[BEEF-vdW on rescaled rev-vdW-DF2 geometries] N-terminated (10-11) surface of epsilon-phase TaN containing one In-on-Ta point defect at a depth of 0.9 Å, In relaxes off the site (remark: the same calculation in rev-vdW-DF2 missed its lab check on pure metals; a host atom moved far off its site): substitution energy (In taken from gaseous InH3 minus 3/2 H2, Ta returned to solid Ta) = -0.26 eV, segregation energy (from the like site 3.3 Å deep, negative if this site is favored) = -2.62 eV
[LDA] AbA–BcB–CaC–BcB–CaC–AbA-stacked 6-layer WS₂ slab, sites lettered from the bottom, anions in capitals (remark: not checked against measurements): valence band maximum relative to the vacuum above = -5.371 eV, conduction band minimum relative to the vacuum above = -4.452 eV
[transition-state theory on HSE06-D3(BJ)//r²SCAN+rVV10] diamond(100)-(2×1) surface whose dimer atoms each carry one H, etch step H(g) → H (on its neighbour C), with the surface's C-C parted (the first reaction of H• near the C-C back bond of (*C)2(*CH)CH), 1.01 nm² cell (remark: this method missed its lab check on barriers; another bond may react more easily; semilocal DFT tends to lower or remove radicals' barriers): log10 of the rate of crossing the barrier in s⁻¹ (from the gas at 1 Torr, per free site, 25 °C) = -23.3, log10 of the rate of crossing the barrier in s⁻¹ (from the gas at 1 Torr, per free site, 250 °C) = -11.3, log10 of the rate of crossing the barrier in s⁻¹ (from the gas at 1 Torr, per free site, 600 °C) = -4.9
[HISS] interstitial N near the interface of SiO2 on Si3N4, 1.1 Å into the amorphous SiO2 from interface 2, bonded to 1 N + 1 Si at charge +1, bonded to 3 Si at charge -3 (remark: one site in one model; includes a wider rearrangement of the stack; the defect moves or rebonds away from this site; not converged with the cell's size; an unsure charge correction; the same calculation in HSE06 missed its lab check): effective correlation energy U (charge -2) = -1.44 eV